intermetallic Mg2TaIn (P4/mmm, #123) / SOGGA11 / C13 36.79 GPa / C33 124.4 GPa / C44 46.75 GPa / Poisson's ratio (Voigt–Reuss–Hill average) 0.234 / speed of sound (longitudinal, polycrystalline) 4.368 km s⁻¹ / polycrystalline transverse sound velocity 2.574 km s⁻¹
Ti2WCu (Fm-3m) / PET-OMat-S (machine-learned potential) / speed of sound (longitudinal, polycrystalline) 4.831 km s⁻¹ / polycrystalline transverse sound velocity 2.393 km s⁻¹ / Debye temperature from elastic constants 322.8 K
ordered Hg0.4Cd0.6S (R3m, #160) / r2SCAN+D4 / formation energy from the elements -0.62 eV atom⁻¹
intermetallic TiMoRuPt (Ama2, #40) / SevenNet-0 (machine-learned potential) (remark: without LO-TO splitting) / highest Γ-point phonon frequency 269 cm-1
ordered AlP0.6Sb0.4 (R3m, #160) / DFT-r2SCAN / lowest q = 0 optical phonon frequency ν_opt (minus sign if imaginary) 45.11 cm-1
intermetallic MgNi2Ga (P4/mmm, #123) / DFT-r2SCAN / formation energy from the elements -0.28 eV atom⁻¹
Sr2Cu2HfSe5 (C2/m) / DFT-r2SCAN / Hf-site bond length averaged over the 10 nearest neighbours 2.926 angstrom
Ni6Ga4AlTl (I4/mmm) / DFT (LDA) / DOS near EF (about ±0.4 eV) 0.439 states/eV per atom